transition-state theory on r²SCAN+rVV10 predicts that the reaction [C4H9S]* + Ru(tmm)(CO)3 → [C4H9S]Ru(tmm)(CO)2* + CO (Ru(tmm)(CO)3 = tricarbonyl(trimethylenemethane)ruthenium) at a full inhibitor layer of butanethiol (bound by BuSH → C4H9S* + ½ H2; 5.6 per nm²), less one molecule per cell, on pristine (100) surface of TiN (1.78 nm² cell, gas at 10 Pa) (remark: not checked against measurements; from a constrained structure, not a true saddle; the final products' energy is unknown; the reference layer relaxed to a lower form; with estimated vibrations) has a log10 of net reaction events per site per second at 150 °C, disregarding competing reactions of -35.5, a log10 of net reaction events per site per second at 250 °C, disregarding competing reactions of -29.2 and a log10 of net reaction events per site per second at 350 °C, disregarding competing reactions of -24.9.
transition-state theory on r²SCAN+rVV10 gives the reaction [C5H13O2Si]* + Ru(dmbd)(CO)3 → [C5H13O2Si]Ru(dmbd)(CO)2* + CO (Ru(dmbd)(CO)3 = tricarbonyl(2,3-dimethylbutadiene)ruthenium) at a full inhibitor layer of trimethoxy(propyl)silane (bound by Si(nPr)(OMe)3 + H* → SiC5H13O2* + CH4O; 2.8 per nm²), less one molecule per cell, on amorphous SiO2 surface bearing 4.1 OH groups per nm² (1.45 nm² cell, gas at 10 Pa) (remark: not checked against measurements; an unconfirmed saddle; one patch of a glass that a learned potential made; the slab has a lower form; with estimated vibrations) a log10 of net reaction events per site per second at 150 °C, disregarding competing reactions of -18.1, a log10 of net reaction events per site per second at 250 °C, disregarding competing reactions of -15.4 and a log10 of net reaction events per site per second at 350 °C, disregarding competing reactions of -13.4.
transition-state theory on r²SCAN+rVV10 gives the reaction [C2H3O2]* + HfCp2Cl2 → Cl* + [C2H3O2]Hf(C5H5)2Cl* (HfCp2Cl2 = dichlorobis(cyclopentadienyl)hafnium) at a full inhibitor layer of acetic acid (bound by AcOH → C2H3O2* + ½ H2; 7.6 per nm²) on bare Ru(0001) (1.57 nm² cell, gas at 10 Pa) (remark: not checked against measurements; from a constrained structure, not a true saddle; the final products' energy is unknown; with estimated vibrations) a log10 of net reaction events per site per second at 150 °C, disregarding competing reactions of -40.3, a log10 of net reaction events per site per second at 250 °C, disregarding competing reactions of -33.0 and a log10 of net reaction events per site per second at 350 °C, disregarding competing reactions of -28.1.
transition-state theory on r²SCAN+rVV10 predicts that the reaction O-H* + MoO2Cl2 → O-MoO2Cl* + HCl at a full inhibitor layer of trimethoxy(propyl)silane (bound by Si(nPr)(OMe)3 + H* → SiC5H13O2* + CH4O; 2.3 per nm²) on hydroxylated monoclinic ZrO2(-111) with 4.5 bridging OH nm⁻² (1.33 nm² cell, gas at 10 Pa) (remark: not checked against measurements; no saddle was found; other bonds change too; the products lie above the transition state; with estimated vibrations) has a log10 of net reaction events per site per second at 250 °C, disregarding competing reactions of -5.6, a log10 of net reaction events per site per second at 400 °C, disregarding competing reactions of -4.4 and a log10 of net reaction events per site per second at 550 °C, disregarding competing reactions of -3.6.
transition-state theory on optB88-vdW//r²SCAN+rVV10 predicts that the reaction O-H* + MoO2Cl2 → O-MoO2Cl* + HCl at a full inhibitor layer of acetic acid (bound by AcOH + OH* → C2H3O2* + H2O; 3.4 per nm²) on a-WO3 with 4.1 OH/nm² (W native oxide model) (1.46 nm² cell, gas at 10 Pa) (remark: not checked against measurements; an unconfirmed saddle; one patch of a glass that a learned potential made; with estimated vibrations) has a log10 of net reaction events per site per second at 250 °C, disregarding competing reactions of -6.0, a log10 of net reaction events per site per second at 400 °C, disregarding competing reactions of -4.8 and a log10 of net reaction events per site per second at 550 °C, disregarding competing reactions of -4.1.
transition-state theory on rev-vdW-DF2//r²SCAN+rVV10 gives the reaction Ru(tmm)(CO)3 → Ru(tmm)(CO)2* + CO (Ru(tmm)(CO)3 = tricarbonyl(trimethylenemethane)ruthenium) at a full inhibitor layer of acetylacetone (enol) (bound by Hacac + OH* → C5H7O2* + H2O; 3.6 per nm²), less one molecule per cell, on amorphous Al2O3 surface bearing 7.2 OH groups per nm² (1.11 nm² cell, gas at 10 Pa) (remark: not checked against measurements; an unconfirmed saddle; one patch of a glass that a learned potential made; the slab has a lower form; with estimated vibrations) a log10 of net reaction events per site per second at 150 °C, disregarding competing reactions of -24.0, a log10 of net reaction events per site per second at 250 °C, disregarding competing reactions of -19.4 and a log10 of net reaction events per site per second at 350 °C, disregarding competing reactions of -16.3.
transition-state theory on optB88-vdW//r²SCAN+rVV10 gives the reaction [C5H7O2]* + MoCp2H2 → H* + [C5H7O2]MoH(C5H5)2 (MoCp2H2 = bis(cyclopentadienyl)dihydridomolybdenum) at a full inhibitor layer of acetylacetone (enol) (bound by Hacac + NH2* → C5H7O2* + NH3; 3.4 per nm²) on amorphous Si3N4 with 4.3 NH2 and 4.3 NH per nm² (1.16 nm² cell, gas at 10 Pa) (remark: not checked against measurements; a structure isn't fully relaxed; from a constrained structure, not a true saddle; its edge-sharing tetrahedra may be unusually reactive; one patch of a glass that a learned potential made; the final products' energy is unknown; the slab has a lower form; with estimated vibrations) a log10 of net reaction events per site per second at 150 °C, disregarding competing reactions of -66.6, a log10 of net reaction events per site per second at 250 °C, disregarding competing reactions of -54.2 and a log10 of net reaction events per site per second at 350 °C, disregarding competing reactions of -45.8.
transition-state theory on rev-vdW-DF2//r²SCAN+rVV10 gives the reaction Si(nPr)Cl3 → SiC3H7* + Cl* + Cl* + Cl* (in which further bonds part too; Si(nPr)Cl3 = trichloro(propyl)silane) on bare Mo(110) (1.12 nm² cell, gas at 10 Pa) (remark: this method missed its lab check on sticking probabilities; an upper limit; no saddle was found; other bonds change too) a log10 of net reaction events per site per second at 150 °C, disregarding competing reactions of 4.3, a log10 of net reaction events per site per second at 250 °C, disregarding competing reactions of 4.2, a log10 of net reaction events per site per second at 350 °C, disregarding competing reactions of 4.2 and a log10 of net reaction events per site per second at 450 °C, disregarding competing reactions of 4.2.
transition-state theory on rev-vdW-DF2//r²SCAN+rVV10 predicts that the reaction [C5H7O2]* + Hf(NMe2)4 → NMe2* + [C5H7O2]Hf(NMe2)3* (Hf(NMe2)4 = tetrakis(dimethylamido)hafnium) at a full inhibitor layer of acetylacetone (enol) (bound by Hacac + OH* → C5H7O2* + H2O; 2.8 per nm²) on Cu2O(100) with 5.6 bridging OH per nm² (a model of copper's native oxide) (1.43 nm² cell, gas at 10 Pa) (remark: not checked against measurements; a surface atom is drawn up, over an unknown barrier; from a constrained structure, not a true saddle; in the adsorbed product the ligand only bridges to the surface; the product can fall back, so it assumes a further step that takes 1 s; with estimated vibrations) has a log10 of net reaction events per site per second at 150 °C, disregarding competing reactions of -22.9, a log10 of net reaction events per site per second at 250 °C, disregarding competing reactions of -21.1 and a log10 of net reaction events per site per second at 350 °C, disregarding competing reactions of -20.6.
transition-state theory on optB88-vdW//r²SCAN+rVV10 gives the reaction O-H* + WCl5 → O-WCl4* + HCl on amorphous HfO2 surface bearing 6.7 OH groups per nm² (1.19 nm² cell, gas at 10 Pa) (remark: r2SCAN+rVV10 missed its lab check on sticking probabilities; a higher saddle may lie on the way; includes a rearrangement of the surface; one patch of a glass that a learned potential made; other bonds change too; the saddle may be that of another motion; with estimated vibrations) a log10 of net reaction events per site per second at 150 °C, disregarding competing reactions of 2.1, a log10 of net reaction events per site per second at 250 °C, disregarding competing reactions of 3.9, a log10 of net reaction events per site per second at 350 °C, disregarding competing reactions of 4.0 and a log10 of net reaction events per site per second at 450 °C, disregarding competing reactions of 4.0.
transition-state theory on r²SCAN+rVV10 predicts that the reaction Hf(NO3)4 → HfN4O12* (with its ring open) at a full inhibitor layer of aniline (bound by aniline → C6H6N* + ½ H2; 2.0 per nm²) on bare (110) face of tungsten (1.48 nm² cell, gas at 10 Pa) (remark: not checked against measurements; from a constrained structure, not a true saddle; other bonds change too; with estimated vibrations) has a log10 of net reaction events per site per second at 150 °C, disregarding competing reactions of 4.1, a log10 of net reaction events per site per second at 250 °C, disregarding competing reactions of 4.0 and a log10 of net reaction events per site per second at 350 °C, disregarding competing reactions of 4.0.
transition-state theory on ωB97M-V//r²SCAN+rVV10 gives the reaction O-H* + SiHCl3 → O-SiHCl2* + HCl on a-Si2N2O with NH2, OH and NH surface densities of 1.7, 3.4 and 3.4 nm⁻² (1.18 nm² cell, gas at 10 Pa) (remark: r2SCAN+rVV10 missed its lab check on sticking probabilities; includes a surface proton's move; its edge-sharing tetrahedra may be unusually reactive; one patch of a glass that a learned potential made; the adsorbed by-product has given its proton to another atom; the slab has a lower form) a log10 of net reaction events per site per second at 150 °C, disregarding competing reactions of 0.0, a log10 of net reaction events per site per second at 250 °C, disregarding competing reactions of -0.3, a log10 of net reaction events per site per second at 350 °C, disregarding competing reactions of -0.5 and a log10 of net reaction events per site per second at 450 °C, disregarding competing reactions of -0.7.
transition-state theory on rev-vdW-DF2//r²SCAN+rVV10 predicts that the reaction Hf(NMe2)4 → Hf(NMe2)3* + NMe2* (Hf(NMe2)4 = tetrakis(dimethylamido)hafnium) at a full inhibitor layer of 1-hexyne (bound by BuCCH → C6H9* + ½ H2; 6.1 per nm²) on bare (111) face of copper (1.48 nm² cell, gas at 10 Pa) (remark: not checked against measurements; a surface atom is drawn up, over an unknown barrier; from a constrained structure, not a true saddle; its electronic state is in doubt; the final products' energy is unknown; with estimated vibrations) has a log10 of net reaction events per site per second at 150 °C, disregarding competing reactions of -49.6, a log10 of net reaction events per site per second at 250 °C, disregarding competing reactions of -41.2 and a log10 of net reaction events per site per second at 350 °C, disregarding competing reactions of -35.4.
transition-state theory on optB88-vdW//r²SCAN+rVV10 gives the reaction N-H* + HfCp(NMe2)3 → N-Hf(C5H5)(NMe2)2* + HNMe2 (HfCp(NMe2)3 = (cyclopentadienyl)tris(dimethylamido)hafnium) on AlN(0001), with NH2 on three in four of the top Al atoms and NH3 on the rest (1.00 nm² cell, gas at 10 Pa) (remark: r2SCAN+rVV10 missed its lab check on sticking probabilities; an upper limit; the final products' energy is unknown; the polar slab has an unscreened field; the product isn't quite the equation's) a log10 of net reaction events per site per second at 150 °C, disregarding competing reactions of -18.3, a log10 of net reaction events per site per second at 250 °C, disregarding competing reactions of -15.6, a log10 of net reaction events per site per second at 350 °C, disregarding competing reactions of -13.8 and a log10 of net reaction events per site per second at 450 °C, disregarding competing reactions of -12.5.
transition-state theory on ωB97M-V//r²SCAN+rVV10 gives the reaction Cl* + SiHCl3 → H* + SiCl4 on Si(100) (2×1) reconstructed surface with every dimer atom capped by one Cl (1.18 nm² cell, gas at 10 Pa) (remark: r2SCAN+rVV10 missed its lab check on sticking probabilities) a log10 of net reaction events per site per second at 150 °C, disregarding competing reactions of -22.0, a log10 of net reaction events per site per second at 250 °C, disregarding competing reactions of -17.8, a log10 of net reaction events per site per second at 350 °C, disregarding competing reactions of -15.0 and a log10 of net reaction events per site per second at 450 °C, disregarding competing reactions of -12.9.
transition-state theory on optB88-vdW//r²SCAN+rVV10 gives the reaction O-H* + Ru(chd)(CO)3 → O-Ru(CO)3(chd·H)* (Ru(chd)(CO)3 = tricarbonyl(1,3-cyclohexadiene)ruthenium) on amorphous MoO3 with 4.1 OH per nm² (a model of molybdenum's native oxide) (1.46 nm² cell, gas at 10 Pa) (remark: r2SCAN+rVV10 missed its lab check on sticking probabilities; an electron probably moves on adsorption; one patch of a glass that a learned potential made; the product can fall back, so it assumes a further step that takes 1 s; with estimated vibrations) a log10 of net reaction events per site per second at 150 °C, disregarding competing reactions of -0.4, a log10 of net reaction events per site per second at 250 °C, disregarding competing reactions of -3.0, a log10 of net reaction events per site per second at 350 °C, disregarding competing reactions of -4.8 and a log10 of net reaction events per site per second at 450 °C, disregarding competing reactions of -6.2.
transition-state theory on r²SCAN+rVV10 gives the reaction O-H* + Ti(NMe2)4 → O-Ti(NMe2)3* + HNMe2 (Ti(NMe2)4 = tetrakis(dimethylamido)titanium) at a full inhibitor layer of acetic acid (bound by AcOH + OH* → C2H3O2* + H2O; 4.1 per nm²), less one molecule per cell, on amorphous TiO2 surface bearing 4.1 OH groups per nm² (1.46 nm² cell, gas at 10 Pa) (remark: not checked against measurements; from a constrained structure, not a true saddle; one patch of a glass that a learned potential made; with estimated vibrations) a log10 of net reaction events per site per second at 150 °C, disregarding competing reactions of 0.1, a log10 of net reaction events per site per second at 250 °C, disregarding competing reactions of -1.3 and a log10 of net reaction events per site per second at 350 °C, disregarding competing reactions of -2.3.